Calculated properties

| compound | system | method | remark | result |
|---|---|---|---|---|
| amorphous InGaZnO4 (a-InGaZnO4) | O atom (bonded to 1 Ga and 2 Zn; to 1 In, 1 Ga and 2 Zn without the defect; 3.21 Å from the defect) at interstitial H (charge -1; as a hydroxyl; nearest metals Ga at 2.6 Å, Ga at 2.7 Å, In at 2.9 Å, Ga at 3.0 Å and Ga at 3.4 Å) | HSE06 on r2SCAN geometries | such values missed their lab check; a learned potential made the glass; metals trap two of the electrons, and in HSE06 such forms are almost never as stable as charge +1; includes a lasting rearrangement of the glass | quadrupole coupling C_Q of ¹⁷O -4.75 MHz |
| amorphous Ga-Zn-O with Ga:Zn = 5:1 | O atom (of a hydroxyl; neighbours Ga at 1.91 Å (which has 5 O), Zn at 1.91 Å (4 O); H at 0.977 Å; 0.98 Å from the defect) at interstitial H (charge -1; as a hydroxyl; nearest metals Ga at 2.3 Å, Zn at 2.4 Å, Ga at 2.6 Å, Ga at 3.1 Å and Zn at 3.2 Å) | LAK on r2SCAN geometries | such values missed their lab check; a learned potential made the glass; metals trap two of the electrons | quadrupole coupling C_Q of ¹⁷O 7.73 MHz; field-gradient asymmetry η 0.43 |
| amorphous In-Ga-O with In:Ga = 1:5 | O atom (bonded to 3 Ga; 2.69 Å from the defect) at an O vacancy holding one H (charge +1; as H on metal; the missing O was bonded to 4 Ga; nearest metals Ga at 1.9 Å, Ga at 2.2 Å, Ga at 2.3 Å, Ga at 2.5 Å and Ga at 3.3 Å) | DFT-r2SCAN | such values missed their lab check; a learned potential made the glass | quadrupole coupling C_Q of ¹⁷O 6.30 MHz; field-gradient asymmetry η 0.42 |
| amorphous In-Zn-O with In:Zn = 1:1 | O atom (bonded to 4 In at 2.12 to 2.45 Å), defect-free, quenched sample 5 | LAK on r2SCAN geometries | such values missed their lab check; a learned potential made the glass | quadrupole coupling C_Q of ¹⁷O -1.40 MHz |